Calculated properties

Q: What does RPBE give for the bcc W Σ3 (111)[1-10] symmetric tilt GB with H at the boundary (with 1.44 solute atoms per square nanometre) (remark: the same calculation in r2SCAN missed its lab check)?
A: The segregation energy from its most stable site in bulk W (negative if bound) (most stable site) is -1.11 eV.